Relaxed structures from a DFT study of interstitial Si at the threading edge (a-type) dislocation in SiC (P63mc)

They can include metastable forms and reference structures, such as a clean host or a free molecule. Learned potentials proposed many of the starting structures, and made any amorphous part.

The defect in the perfect supercell (C240Si241), relaxed in r2SCAN:
481
Lattice="15.3883 -15.992 0 15.3883 15.992 0 0 0 10.0766" pbc="T T T"
Si 13.841 -13.298 0.036
Si 16.934 -13.298 0.039
Si 12.303 -10.645 0.014
Si 15.387 -10.645 0.023
Si 18.475 -10.645 0.015
Si 10.764 -7.988 0.007
Si 13.845 -7.986 0.011
Si 16.929 -7.987 0.01
Si 20.011 -7.988 0.006
Si 6.15 -5.338 -0.001
Si 9.225 -5.329 0.003
Si 12.305 -5.327 0.005
Si 15.386 -5.327 0.006
Si 18.468 -5.328 0.004
Si 21.548 -5.33 0.001
Si 4.612 -2.673 0.002
Si 7.687 -2.667 0.002
Si 10.765 -2.667 0.003
Si 13.846 -2.667 0.003
Si 16.926 -2.667 0.002
Si 20.006 -2.668 0.001
Si 6.157 -0.001 0.008
Si 9.229 -0.004 0.004
Si 12.307 -0.007 0.002
Si 15.386 -0.007 0.001
Si 18.465 -0.007 0
Si 21.542 -0.005 -0.001
Si 4.628 2.675 0.01
Si 7.695 2.662 0.003
Si 10.77 2.656 0.001
Si 20.005 2.655 -0.001
Si 23.081 2.661 0.001
Si 26.154 2.671 0.006
Si 6.161 5.335 0.005
Si 9.233 5.322 0
Si 21.543 5.321 0
Si 24.617 5.333 0.005
Si 7.698 7.994 0
Si 23.078 7.993 0.002
Si 15.389 15.987 0.03
C 13.831 13.248 1.819
C 16.935 13.232 1.805
C 13.838 -13.296 1.914
C 16.934 -13.294 1.917
C 12.301 -10.642 1.9
C 15.386 -10.641 1.913
C 18.476 -10.639 1.9
C 10.764 -7.987 1.894
C 13.845 -7.983 1.899
C 16.929 -7.983 1.899
C 20.012 -7.985 1.893
C 6.152 -5.34 1.888
C 9.227 -5.329 1.891
C 12.305 -5.325 1.894
C 15.387 -5.325 1.894
C 18.468 -5.325 1.893
C 21.547 -5.328 1.889
C 24.622 -5.34 1.884
C 4.612 -2.674 1.894
C 7.688 -2.668 1.891
C 10.766 -2.666 1.891
C 13.846 -2.666 1.891
C 16.926 -2.666 1.891
C 20.006 -2.666 1.889
C 23.083 -2.669 1.886
C 26.157 -2.677 1.883
C 3.126 0.016 1.86
C 6.157 -0.003 1.897
C 9.23 -0.005 1.892
C 12.308 -0.006 1.89
C 15.386 -0.007 1.889
C 18.465 -0.006 1.888
C 21.541 -0.005 1.888
C 24.61 -0.003 1.886
C 27.64 0.011 1.857
C 4.625 2.675 1.891
C 7.693 2.662 1.892
C 10.77 2.656 1.889
C 13.848 2.653 1.887
C 16.927 2.653 1.887
C 20.006 2.655 1.888
C 23.083 2.659 1.89
C 26.158 2.667 1.896
C 6.16 5.335 1.893
C 9.232 5.32 1.888
C 12.309 5.313 1.884
C 15.387 5.31 1.883
C 18.467 5.312 1.884
C 21.545 5.318 1.888
C 24.618 5.331 1.893
C 7.697 7.994 1.889
C 10.769 7.975 1.882
C 13.848 7.968 1.877
C 16.927 7.967 1.878
C 20.008 7.972 1.882
C 23.079 7.991 1.89
C 12.303 10.623 1.869
C 15.386 10.621 1.864
C 18.472 10.62 1.871
C 15.38 15.96 2.086
Si 1.719 -1.028 2.398
Si 29.054 -1.01 2.407
Si 13.837 -11.511 2.55
Si 16.94 -11.507 2.55
Si 9.23 -8.883 2.524
Si 12.302 -8.865 2.531
Si 15.387 -8.863 2.536
Si 18.474 -8.864 2.531
Si 21.546 -8.881 2.524
Si 7.692 -6.223 2.521
Si 10.765 -6.211 2.525
Si 13.845 -6.208 2.527
Si 16.927 -6.208 2.527
Si 20.008 -6.211 2.524
Si 23.082 -6.224 2.519
Si 6.153 -3.561 2.524
Si 9.226 -3.553 2.523
Si 12.305 -3.55 2.524
Si 18.466 -3.551 2.522
Si 21.544 -3.554 2.52
Si 24.616 -3.565 2.515
Si 15.386 -3.55 2.524
Si 7.691 -0.891 2.527
Si 10.767 -0.891 2.523
Si 13.846 -0.891 2.522
Si 16.925 -0.891 2.521
Si 20.003 -0.892 2.52
Si 23.075 -0.893 2.518
Si 26.129 -0.9 2.524
Si 3.088 1.798 2.529
Si 6.155 1.775 2.528
Si 9.229 1.771 2.523
Si 12.307 1.768 2.52
Si 15.387 1.768 2.519
Si 18.466 1.768 2.519
Si 21.544 1.77 2.52
Si 24.62 1.774 2.523
Si 27.699 1.789 2.53
Si 7.693 4.437 2.523
Si 10.769 4.43 2.519
Si 13.848 4.426 2.517
Si 16.927 4.427 2.516
Si 20.006 4.43 2.518
Si 23.083 4.436 2.522
Si 4.622 4.453 2.53
Si 26.157 4.45 2.528
Si 9.229 7.094 2.518
Si 12.307 7.086 2.513
Si 15.388 7.083 2.511
Si 18.469 7.086 2.514
Si 21.547 7.093 2.519
Si 10.763 9.745 2.511
Si 13.845 9.738 2.504
Si 16.931 9.739 2.505
Si 20.012 9.744 2.513
Si 12.289 12.384 2.504
Si 15.388 12.391 2.479
Si 18.483 12.383 2.51
Si 15.386 -14.106 2.587
Si 4.628 -0.893 2.558
Si 15.377 15.374 4.032
C 1.747 -1.202 4.202
C 29.038 -1.111 4.256
C 15.378 -13.825 4.433
C 13.809 -11.453 4.439
C 16.967 -11.429 4.435
C 9.232 -8.884 4.419
C 21.547 -8.876 4.418
C 12.293 -8.844 4.424
C 15.385 -8.845 4.428
C 18.484 -8.835 4.423
C 7.694 -6.224 4.415
C 10.763 -6.204 4.419
C 13.845 -6.2 4.421
C 16.928 -6.2 4.421
C 20.012 -6.2 4.418
C 23.081 -6.222 4.413
C 6.152 -3.561 4.416
C 9.226 -3.551 4.417
C 21.545 -3.55 4.414
C 24.616 -3.564 4.409
C 12.305 -3.547 4.418
C 15.386 -3.546 4.418
C 18.467 -3.547 4.417
C 4.571 -0.871 4.443
C 7.682 -0.889 4.42
C 10.765 -0.89 4.417
C 13.846 -0.889 4.416
C 16.926 -0.889 4.415
C 20.005 -0.89 4.414
C 23.082 -0.892 4.412
C 26.155 -0.894 4.418
C 3.093 1.839 4.399
C 6.156 1.776 4.421
C 9.23 1.771 4.417
C 12.308 1.769 4.415
C 15.387 1.769 4.413
C 18.468 1.769 4.413
C 21.548 1.77 4.414
C 24.627 1.773 4.417
C 27.722 1.781 4.423
C 7.693 4.437 4.418
C 10.768 4.43 4.413
C 13.847 4.427 4.411
C 16.928 4.426 4.411
C 20.008 4.429 4.413
C 23.086 4.433 4.416
C 26.159 4.449 4.422
C 4.625 4.465 4.425
C 9.226 7.091 4.412
C 12.305 7.084 4.408
C 15.387 7.081 4.406
C 18.471 7.083 4.408
C 21.552 7.086 4.413
C 10.754 9.734 4.405
C 13.84 9.731 4.398
C 16.933 9.732 4.4
C 20.026 9.725 4.406
C 18.512 12.328 4.405
C 12.271 12.35 4.399
C 15.382 12.374 4.383
Si 10.759 -7.974 5.045
Si 13.842 -7.971 5.049
Si 16.932 -7.971 5.048
Si 20.018 -7.97 5.045
Si 6.154 -5.34 5.036
Si 9.225 -5.324 5.041
Si 12.304 -5.32 5.044
Si 15.386 -5.319 5.044
Si 18.469 -5.32 5.043
Si 21.548 -5.324 5.039
Si 24.619 -5.343 5.033
Si 4.607 -2.662 5.032
Si 7.685 -2.665 5.04
Si 10.765 -2.664 5.041
Si 13.845 -2.663 5.042
Si 16.926 -2.663 5.041
Si 20.006 -2.664 5.039
Si 23.082 -2.668 5.036
Si 26.156 -2.685 5.03
Si 6.125 -0.007 5.043
Si 9.222 -0.005 5.041
Si 12.305 -0.005 5.04
Si 15.386 -0.005 5.039
Si 18.465 -0.005 5.039
Si 21.544 -0.004 5.038
Si 24.618 -0.005 5.039
Si 27.712 -0.007 5.033
Si 4.629 2.68 5.04
Si 7.692 2.659 5.042
Si 10.768 2.655 5.039
Si 13.847 2.653 5.037
Si 16.927 2.653 5.037
Si 20.007 2.655 5.037
Si 23.086 2.659 5.04
Si 26.163 2.668 5.043
Si 6.162 5.339 5.044
Si 9.23 5.318 5.039
Si 12.307 5.312 5.035
Si 15.387 5.309 5.033
Si 18.468 5.312 5.035
Si 21.547 5.316 5.038
Si 24.618 5.331 5.043
Si 7.697 7.994 5.039
Si 10.763 7.968 5.033
Si 13.846 7.962 5.028
Si 16.929 7.963 5.028
Si 20.015 7.964 5.034
Si 23.08 7.991 5.04
Si 12.289 10.6 5.027
Si 15.385 10.603 5.015
Si 18.493 10.59 5.031
Si 13.803 13.205 5.014
Si 16.981 13.178 5.009
Si 13.807 -13.207 5.077
Si 17.001 -13.182 5.069
Si 12.284 -10.607 5.054
Si 15.388 -10.614 5.056
Si 18.499 -10.598 5.054
Si 2.899 0.076 5.098
Si 15.876 -15.25 5.516
C 12.298 -10.638 6.944
C 15.385 -10.634 6.945
C 18.482 -10.631 6.943
C 10.763 -7.985 6.934
C 13.844 -7.981 6.937
C 16.93 -7.981 6.937
C 20.014 -7.981 6.934
C 6.152 -5.341 6.925
C 9.226 -5.329 6.93
C 12.305 -5.324 6.932
C 15.387 -5.324 6.933
C 18.469 -5.324 6.931
C 21.549 -5.327 6.928
C 24.624 -5.337 6.922
C 4.613 -2.679 6.924
C 7.687 -2.668 6.93
C 10.766 -2.666 6.93
C 13.846 -2.665 6.93
C 16.927 -2.665 6.929
C 20.008 -2.666 6.928
C 23.087 -2.668 6.925
C 26.163 -2.674 6.918
C 6.16 -0.002 6.931
C 9.231 -0.004 6.93
C 12.308 -0.005 6.928
C 15.387 -0.006 6.928
C 18.467 -0.006 6.927
C 21.545 -0.005 6.926
C 24.621 -0.004 6.924
C 27.712 0.002 6.928
C 4.618 2.674 6.935
C 7.694 2.663 6.931
C 10.77 2.657 6.927
C 13.848 2.654 6.926
C 16.928 2.654 6.925
C 20.007 2.656 6.926
C 23.084 2.66 6.928
C 26.161 2.672 6.931
C 6.161 5.337 6.933
C 9.233 5.323 6.927
C 12.309 5.316 6.923
C 15.388 5.313 6.922
C 18.467 5.314 6.923
C 21.544 5.32 6.927
C 24.618 5.332 6.932
C 7.698 7.995 6.928
C 10.771 7.98 6.922
C 13.848 7.974 6.917
C 16.928 7.972 6.917
C 20.006 7.977 6.923
C 23.079 7.992 6.928
C 12.308 10.637 6.914
C 15.387 10.634 6.901
C 18.469 10.633 6.917
C 13.85 13.316 6.9
C 16.927 13.319 6.901
C 13.837 -13.293 6.97
C 16.941 -13.262 6.987
C 3.095 -0.007 6.99
C 15.358 -15.926 7.142
Si 26.163 -4.454 7.548
Si 27.701 -1.782 7.542
Si 26.155 0.892 7.546
Si 12.311 8.862 7.55
Si 15.389 8.858 7.543
Si 13.852 11.524 7.53
Si 16.927 11.523 7.529
Si 15.386 14.232 7.535
Si 12.298 -12.411 7.581
Si 15.391 -12.4 7.594
Si 18.485 -12.402 7.588
Si 10.761 -9.759 7.569
Si 13.843 -9.754 7.572
Si 16.933 -9.756 7.572
Si 20.018 -9.756 7.568
Si 9.224 -7.103 7.562
Si 12.303 -7.098 7.566
Si 15.387 -7.098 7.567
Si 18.471 -7.099 7.565
Si 21.552 -7.102 7.561
Si 4.613 -4.453 7.551
Si 7.686 -4.443 7.559
Si 10.764 -4.44 7.562
Si 13.845 -4.44 7.563
Si 16.927 -4.44 7.562
Si 20.009 -4.441 7.56
Si 23.088 -4.444 7.556
Si 3.088 -1.782 7.555
Si 6.147 -1.779 7.558
Si 9.226 -1.779 7.561
Si 12.305 -1.78 7.561
Si 15.386 -1.781 7.56
Si 18.467 -1.78 7.559
Si 21.546 -1.78 7.557
Si 24.624 -1.781 7.553
Si 1.588 0.923 7.64
Si 4.632 0.888 7.564
Si 7.693 0.885 7.56
Si 10.768 0.881 7.56
Si 13.847 0.879 7.558
Si 16.926 0.879 7.558
Si 20.005 0.881 7.558
Si 23.082 0.885 7.558
Si 29.207 0.922 7.631
Si 9.232 3.546 7.56
Si 12.309 3.54 7.557
Si 15.387 3.538 7.556
Si 18.466 3.54 7.556
Si 21.544 3.545 7.558
Si 6.16 3.557 7.562
Si 24.618 3.556 7.561
Si 7.699 6.218 7.561
Si 10.772 6.205 7.556
Si 13.849 6.199 7.552
Si 16.927 6.198 7.552
Si 20.005 6.203 7.556
Si 23.078 6.216 7.56
Si 9.237 8.877 7.555
Si 18.466 8.86 7.552
Si 21.54 8.876 7.556
C 4.611 -4.452 9.448
C 26.164 -4.451 9.444
C 3.073 -1.785 9.45
C 24.624 -1.781 9.448
C 27.7 -1.78 9.438
C 26.148 0.895 9.439
C 15.388 3.538 9.45
C 10.773 6.205 9.449
C 13.849 6.198 9.446
C 16.927 6.198 9.446
C 20.004 6.203 9.45
C 9.238 8.878 9.449
C 12.311 8.862 9.442
C 15.388 8.856 9.437
C 18.466 8.859 9.444
C 13.85 11.518 9.417
C 16.926 11.512 9.413
C 12.3 -12.423 9.472
C 15.385 -12.424 9.486
C 18.478 -12.422 9.479
C 10.763 -9.764 9.462
C 13.845 -9.763 9.467
C 16.929 -9.764 9.468
C 20.014 -9.762 9.461
C 9.225 -7.105 9.456
C 12.305 -7.103 9.46
C 15.387 -7.102 9.461
C 18.47 -7.103 9.46
C 21.551 -7.104 9.455
C 7.686 -4.445 9.454
C 10.765 -4.442 9.456
C 13.846 -4.442 9.457
C 16.927 -4.442 9.457
C 20.008 -4.442 9.455
C 23.088 -4.444 9.45
C 6.148 -1.779 9.456
C 9.227 -1.78 9.455
C 12.306 -1.782 9.455
C 15.386 -1.782 9.455
C 18.467 -1.782 9.454
C 21.546 -1.781 9.452
C 1.55 0.907 9.545
C 4.632 0.902 9.454
C 7.694 0.886 9.457
C 10.769 0.881 9.454
C 13.848 0.878 9.453
C 16.926 0.878 9.452
C 20.004 0.88 9.452
C 23.08 0.884 9.452
C 29.22 0.906 9.533
C 9.234 3.547 9.454
C 12.31 3.54 9.451
C 18.466 3.539 9.45
C 21.543 3.545 9.453
C 6.163 3.56 9.456
C 24.617 3.555 9.457
C 7.7 6.219 9.455
C 23.078 6.216 9.455
C 21.539 8.876 9.451
C 15.388 14.206 9.456
Si 15.389 10.63 10.05
Si 13.845 13.288 10.026
Si 16.931 13.28 10.023
Si 24.624 -5.338 10.072
Si 23.084 -2.669 10.074
Si 26.16 -2.674 10.067
Si 3.108 0.007 10.07
Si 24.616 -0.003 10.071
Si 27.669 0.006 10.062
Si 13.848 2.653 10.075
Si 16.927 2.653 10.075
Si 12.309 5.314 10.073
Si 15.388 5.312 10.071
Si 18.466 5.314 10.073
Si 10.771 7.979 10.071
Si 13.849 7.972 10.066
Si 16.928 7.972 10.066
Si 20.005 7.978 10.072
Si 12.309 10.637 10.058
Si 18.468 10.635 10.059

The defect in the perfect supercell (C240Si241), relaxed in r2SCAN:
481
Lattice="15.3883 -15.992 0 15.3883 15.992 0 0 0 10.0766" pbc="T T T"
Si 13.82 -13.335 0.013
Si 17.025 -13.2 0
Si 12.301 -10.659 0.001
Si 10.766 -7.996 0
Si 20.016 -7.969 -0.001
Si 23.082 -7.993 0.001
Si 9.232 -5.334 -0.001
Si 18.458 -5.327 0
Si 21.536 -5.324 0.003
Si 24.602 -5.341 0.006
Si 13.848 -2.669 -0.001
Si 16.919 -2.666 0.001
Si 19.989 -2.666 0.003
Si 23.057 -2.67 0.007
Si 26.116 -2.688 0.011
Si 3.24 0.02 0
Si 12.324 -0.003 0
Si 15.387 -0.002 0.001
Si 18.452 -0.001 0.003
Si 21.512 -0.002 0.006
Si 24.558 -0.007 0.013
Si 27.558 -0.024 0.044
Si 10.786 2.662 -0.001
Si 13.854 2.662 0.001
Si 16.923 2.663 0.003
Si 19.994 2.664 0.004
Si 23.063 2.664 0.005
Si 26.134 2.663 0.003
Si 9.239 5.327 0
Si 12.312 5.324 0.002
Si 15.387 5.326 0.003
Si 18.462 5.328 0.003
Si 21.537 5.33 0.003
Si 24.611 5.332 0.003
Si 10.759 7.976 0.005
Si 13.842 7.983 0.005
Si 16.924 7.988 0.004
Si 20.002 7.992 0.002
Si 23.077 7.996 0.001
Si 12.272 10.614 0.013
Si 15.374 10.642 0.004
Si 18.464 10.652 0.002
Si 13.757 13.217 0.044
Si 16.906 13.306 0.013
C 15.384 15.989 1.806
C 13.835 -13.318 1.888
C 16.955 -13.296 1.874
C 12.305 -10.661 1.89
C 15.387 -10.657 1.88
C 18.481 -10.636 1.885
C 10.768 -7.997 1.889
C 13.846 -7.997 1.886
C 16.924 -7.991 1.885
C 20.007 -7.983 1.887
C 23.079 -7.996 1.89
C 6.155 -5.334 1.887
C 9.232 -5.334 1.887
C 12.309 -5.334 1.887
C 15.383 -5.331 1.887
C 18.459 -5.328 1.888
C 21.535 -5.328 1.891
C 24.605 -5.339 1.895
C 4.622 -2.67 1.88
C 7.701 -2.67 1.885
C 10.776 -2.67 1.887
C 13.848 -2.668 1.888
C 16.92 -2.666 1.889
C 19.991 -2.666 1.891
C 23.063 -2.669 1.895
C 26.131 -2.68 1.901
C 3.12 0.007 1.874
C 6.189 -0.002 1.884
C 9.252 -0.003 1.886
C 12.318 -0.003 1.888
C 15.387 -0.002 1.889
C 18.456 -0.001 1.891
C 21.524 -0.002 1.894
C 24.593 -0.008 1.901
C 27.654 -0.018 1.923
C 4.64 2.676 1.874
C 7.709 2.665 1.884
C 10.78 2.663 1.888
C 13.852 2.663 1.89
C 16.924 2.664 1.891
C 19.997 2.664 1.892
C 23.072 2.663 1.894
C 26.149 2.66 1.894
C 6.164 5.338 1.885
C 9.235 5.327 1.889
C 12.311 5.327 1.891
C 15.387 5.329 1.892
C 18.462 5.329 1.892
C 21.539 5.328 1.892
C 24.615 5.328 1.892
C 10.763 7.986 1.893
C 13.844 7.99 1.894
C 16.924 7.993 1.893
C 20.003 7.992 1.891
C 23.079 7.994 1.889
C 12.289 10.644 1.901
C 15.379 10.655 1.894
C 18.465 10.656 1.891
C 13.811 13.299 1.924
C 16.928 13.31 1.888
Si 15.396 -14.193 2.449
Si 1.563 -0.893 2.449
Si 13.847 -11.544 2.52
Si 16.938 -11.52 2.509
Si 9.229 -8.886 2.521
Si 12.306 -8.884 2.519
Si 15.386 -8.881 2.516
Si 18.47 -8.866 2.518
Si 21.542 -8.879 2.519
Si 7.693 -6.222 2.519
Si 10.77 -6.222 2.519
Si 13.846 -6.221 2.518
Si 16.921 -6.216 2.518
Si 19.999 -6.212 2.521
Si 23.07 -6.222 2.524
Si 6.16 -3.557 2.516
Si 9.238 -3.558 2.518
Si 12.312 -3.558 2.518
Si 15.384 -3.556 2.52
Si 18.456 -3.554 2.521
Si 21.528 -3.554 2.524
Si 24.597 -3.564 2.53
Si 4.65 -0.895 2.509
Si 7.718 -0.894 2.518
Si 10.784 -0.894 2.519
Si 13.852 -0.892 2.52
Si 16.921 -0.89 2.522
Si 19.99 -0.891 2.524
Si 23.058 -0.894 2.529
Si 26.123 -0.907 2.545
Si 29.215 -0.901 2.513
Si 3.102 1.79 2.496
Si 6.174 1.777 2.511
Si 9.245 1.773 2.517
Si 12.316 1.773 2.52
Si 15.387 1.775 2.522
Si 18.459 1.775 2.523
Si 21.532 1.774 2.525
Si 24.607 1.771 2.527
Si 27.686 1.771 2.527
Si 7.699 4.442 2.517
Si 10.774 4.439 2.52
Si 13.849 4.439 2.522
Si 16.924 4.44 2.523
Si 20 4.441 2.523
Si 23.076 4.44 2.524
Si 26.154 4.44 2.523
Si 4.627 4.453 2.511
Si 9.226 7.102 2.522
Si 12.305 7.102 2.524
Si 15.384 7.105 2.524
Si 18.463 7.105 2.523
Si 21.541 7.105 2.522
Si 10.753 9.76 2.528
Si 13.837 9.766 2.527
Si 16.923 9.77 2.523
Si 20.005 9.769 2.52
Si 12.275 12.418 2.545
Si 15.377 12.431 2.527
Si 18.472 12.433 2.521
C 15.406 -14.171 4.347
C 1.587 -0.896 4.347
C 13.848 -11.543 4.415
C 16.939 -11.512 4.392
C 9.23 -8.887 4.415
C 12.307 -8.882 4.412
C 15.386 -8.879 4.412
C 18.469 -8.863 4.408
C 21.54 -8.88 4.412
C 7.695 -6.222 4.414
C 10.771 -6.221 4.413
C 13.847 -6.22 4.412
C 16.922 -6.215 4.412
C 19.998 -6.211 4.413
C 23.069 -6.222 4.417
C 6.162 -3.558 4.412
C 9.239 -3.559 4.412
C 12.312 -3.558 4.413
C 15.384 -3.555 4.413
C 18.456 -3.553 4.415
C 21.528 -3.554 4.417
C 24.599 -3.562 4.423
C 4.658 -0.898 4.392
C 7.72 -0.895 4.407
C 10.785 -0.894 4.412
C 13.852 -0.892 4.413
C 16.921 -0.891 4.415
C 19.991 -0.891 4.417
C 23.06 -0.894 4.42
C 26.136 -0.901 4.431
C 29.244 -0.884 4.432
C 3.1 1.788 4.39
C 6.17 1.777 4.407
C 9.243 1.773 4.412
C 12.315 1.773 4.414
C 15.387 1.774 4.416
C 18.46 1.775 4.417
C 21.534 1.774 4.419
C 24.611 1.771 4.422
C 27.692 1.774 4.423
C 7.697 4.441 4.412
C 10.773 4.439 4.415
C 13.848 4.439 4.416
C 16.924 4.44 4.417
C 20 4.44 4.417
C 23.077 4.439 4.418
C 26.155 4.44 4.418
C 4.624 4.451 4.407
C 9.225 7.102 4.415
C 12.304 7.103 4.418
C 15.384 7.105 4.418
C 18.463 7.105 4.417
C 21.542 7.104 4.416
C 10.753 9.762 4.42
C 13.839 9.769 4.422
C 16.923 9.77 4.419
C 20.007 9.768 4.414
C 12.285 12.427 4.431
C 15.382 12.435 4.423
C 18.472 12.433 4.415
Si 0.067 0.038 4.894
Si 13.845 -13.323 5.032
Si 16.952 -13.285 4.981
Si 12.304 -10.656 5.038
Si 15.39 -10.654 5.037
Si 18.479 -10.634 5.025
Si 10.768 -7.996 5.038
Si 13.846 -7.995 5.037
Si 16.924 -7.989 5.035
Si 20.006 -7.982 5.036
Si 23.077 -7.997 5.04
Si 6.157 -5.334 5.037
Si 9.233 -5.334 5.037
Si 12.309 -5.333 5.037
Si 15.384 -5.33 5.037
Si 18.459 -5.327 5.038
Si 21.534 -5.328 5.041
Si 24.605 -5.338 5.045
Si 4.626 -2.668 5.038
Si 7.703 -2.67 5.035
Si 10.777 -2.67 5.036
Si 13.849 -2.668 5.038
Si 16.92 -2.666 5.039
Si 19.992 -2.666 5.041
Si 23.063 -2.669 5.045
Si 3.128 0 4.981
Si 6.189 -0.004 5.025
Si 9.252 -0.005 5.035
Si 12.318 -0.004 5.037
Si 15.387 -0.002 5.039
Si 18.456 -0.001 5.041
Si 21.525 -0.003 5.043
Si 24.595 -0.007 5.047
Si 27.675 -0.003 5.049
Si 4.636 2.674 5.028
Si 7.707 2.664 5.034
Si 10.779 2.662 5.038
Si 13.851 2.663 5.04
Si 16.924 2.664 5.041
Si 19.997 2.664 5.042
Si 23.072 2.662 5.044
Si 26.148 2.663 5.046
Si 6.162 5.337 5.035
Si 9.234 5.327 5.038
Si 12.31 5.326 5.04
Si 15.386 5.328 5.041
Si 18.462 5.328 5.041
Si 21.539 5.328 5.041
Si 24.615 5.329 5.041
Si 10.761 7.986 5.042
Si 13.843 7.99 5.044
Si 16.924 7.992 5.042
Si 20.004 7.991 5.04
Si 23.08 7.994 5.039
Si 12.29 10.645 5.047
Si 15.381 10.654 5.047
Si 18.469 10.653 5.039
Si 13.835 13.309 5.05
Si 16.929 13.322 5.032
Si 26.135 -2.677 5.056
C 13.803 -13.267 6.928
C 16.991 -13.199 6.856
C 15.391 -10.662 6.927
C 12.29 -10.634 6.924
C 18.496 -10.6 6.911
C 10.763 -7.989 6.926
C 13.847 -7.995 6.925
C 16.925 -7.987 6.923
C 20.012 -7.971 6.922
C 23.078 -7.995 6.927
C 6.156 -5.333 6.926
C 9.232 -5.332 6.925
C 12.309 -5.333 6.926
C 15.383 -5.33 6.925
C 18.458 -5.326 6.926
C 21.534 -5.325 6.928
C 24.601 -5.341 6.932
C 4.619 -2.662 6.928
C 7.704 -2.671 6.923
C 10.778 -2.67 6.925
C 13.849 -2.668 6.926
C 16.919 -2.666 6.927
C 19.989 -2.666 6.929
C 23.057 -2.67 6.932
C 26.122 -2.684 6.942
C 3.222 -0.01 6.856
C 6.227 -0.006 6.91
C 9.265 -0.005 6.921
C 12.322 -0.004 6.925
C 15.387 -0.003 6.927
C 18.452 -0.002 6.928
C 21.511 -0.003 6.93
C 24.553 -0.008 6.932
C 27.564 -0.022 6.929
C 4.647 2.681 6.922
C 7.715 2.665 6.923
C 10.782 2.661 6.926
C 13.852 2.662 6.928
C 16.923 2.663 6.929
C 19.994 2.664 6.93
C 23.064 2.663 6.933
C 26.135 2.666 6.936
C 6.167 5.342 6.923
C 9.235 5.325 6.926
C 12.31 5.324 6.929
C 15.386 5.325 6.93
C 18.462 5.327 6.93
C 21.538 5.327 6.929
C 24.61 5.333 6.93
C 10.756 7.975 6.929
C 13.841 7.983 6.932
C 16.925 7.986 6.931
C 20.007 7.985 6.928
C 23.078 7.996 6.928
C 12.268 10.61 6.932
C 15.377 10.641 6.937
C 18.48 10.63 6.925
C 13.762 13.222 6.929
C 16.955 13.257 6.929
Si 0.037 0.021 7.152
Si 18.529 -12.343 7.548
Si 4.733 0.893 7.547
Si 2.004 1.156 7.543
Si 15.39 -12.451 7.561
Si 12.276 -12.395 7.559
Si 10.757 -9.76 7.559
Si 13.846 -9.772 7.555
Si 16.931 -9.76 7.553
Si 20.029 -9.735 7.554
Si 9.228 -7.105 7.558
Si 12.307 -7.109 7.557
Si 15.384 -7.105 7.556
Si 18.464 -7.1 7.556
Si 21.546 -7.095 7.559
Si 26.134 -4.463 7.567
Si 4.617 -4.445 7.555
Si 7.696 -4.445 7.556
Si 10.772 -4.446 7.557
Si 13.846 -4.444 7.557
Si 16.92 -4.441 7.558
Si 19.995 -4.44 7.56
Si 23.067 -4.444 7.563
Si 3.068 -1.769 7.562
Si 6.171 -1.78 7.553
Si 9.244 -1.781 7.555
Si 12.314 -1.78 7.557
Si 15.384 -1.778 7.558
Si 18.454 -1.777 7.56
Si 21.522 -1.779 7.563
Si 24.587 -1.785 7.567
Si 27.655 -1.801 7.579
Si 7.743 0.887 7.554
Si 10.792 0.885 7.557
Si 13.854 0.886 7.559
Si 16.92 0.887 7.56
Si 19.983 0.887 7.562
Si 23.037 0.886 7.565
Si 26.065 0.88 7.567
Si 28.945 0.997 7.64
Si 12.316 3.549 7.559
Si 6.186 3.568 7.554
Si 9.247 3.552 7.557
Si 15.387 3.55 7.56
Si 18.459 3.552 7.561
Si 21.531 3.553 7.562
Si 24.6 3.557 7.563
Si 7.703 6.223 7.557
Si 10.769 6.206 7.56
Si 13.848 6.209 7.562
Si 16.924 6.212 7.561
Si 20.002 6.213 7.561
Si 23.074 6.22 7.56
Si 9.225 8.876 7.562
Si 12.289 8.85 7.565
Si 15.382 8.866 7.564
Si 18.471 8.865 7.56
Si 21.541 8.882 7.558
Si 13.794 11.474 7.567
Si 16.948 11.5 7.559
Si 15.336 13.907 7.641
C 0.832 0.467 8.766
C 18.552 -12.328 9.441
C 13.847 -9.778 9.45
C 16.933 -9.765 9.448
C 20.039 -9.727 9.447
C 6.168 -1.777 9.448
C 4.759 0.905 9.441
C 7.756 0.891 9.447
C 2.003 1.155 9.356
C 6.198 3.574 9.445
C 15.401 -12.464 9.452
C 12.29 -12.43 9.453
C 10.762 -9.77 9.454
C 9.228 -7.109 9.452
C 12.307 -7.111 9.451
C 15.384 -7.107 9.45
C 18.465 -7.102 9.451
C 21.55 -7.092 9.453
C 26.136 -4.463 9.462
C 4.612 -4.442 9.45
C 7.695 -4.446 9.45
C 10.771 -4.447 9.451
C 13.846 -4.444 9.451
C 16.92 -4.442 9.452
C 19.995 -4.441 9.454
C 23.07 -4.442 9.457
C 3.063 -1.754 9.452
C 9.242 -1.781 9.45
C 12.313 -1.78 9.451
C 15.384 -1.778 9.453
C 18.454 -1.777 9.454
C 21.523 -1.778 9.457
C 24.587 -1.783 9.462
C 27.649 -1.804 9.477
C 10.797 0.887 9.45
C 13.856 0.887 9.453
C 16.92 0.888 9.454
C 19.983 0.889 9.456
C 23.036 0.888 9.459
C 26.063 0.884 9.462
C 29.009 0.891 9.518
C 9.253 3.554 9.45
C 12.319 3.55 9.453
C 15.388 3.551 9.454
C 18.459 3.553 9.455
C 21.53 3.554 9.457
C 24.601 3.557 9.458
C 7.708 6.226 9.451
C 10.772 6.207 9.454
C 13.849 6.21 9.456
C 16.925 6.214 9.456
C 20 6.216 9.455
C 23.074 6.22 9.455
C 12.291 8.849 9.459
C 9.228 8.878 9.456
C 15.383 8.868 9.458
C 18.465 8.876 9.455
C 21.539 8.884 9.453
C 13.796 11.47 9.462
C 16.924 11.529 9.453
C 15.275 14.014 9.519
Si 30.496 -0.163 9.988
Si 15.39 -10.666 10.068
Si 18.508 -10.596 10.075
Si 13.847 -7.999 10.074
Si 16.924 -7.99 10.073
Si 6.153 -5.331 10.075
Si 12.309 -5.335 10.075
Si 15.383 -5.331 10.075
Si 4.616 -2.662 10.068
Si 7.702 -2.671 10.073
Si 10.777 -2.671 10.075
Si 6.237 0.001 10.075
Si 9.269 -0.003 10.075
Si 4.668 2.692 10.06
Si 7.723 2.667 10.072
Si 6.174 5.348 10.073
